[HSE06 ΔSCF on r2SCAN+rVV10 geometries] bare monoclinic HfO2(001), surface Hf atom (bonded to 5 O and H; 0.8 Å below the adsorbate-free surface's top heavy atom; one of 2 alike) beside reacted trisilylamine (split into H8NSi3 (on Hf and O) and H (on Hf)), coverage 0.95 per nm² (remark: its lab check passed, but had no case like this; the surface is metastable, as it has a lower form; its calibration, in a metal, may not carry over; other products may be lower; less sure for a transition metal in a compound): Hf 4f7/2 binding energy (referenced to the vacuum level of the adsorbate-free surface, calibrated to one measured line) = 22.13 eV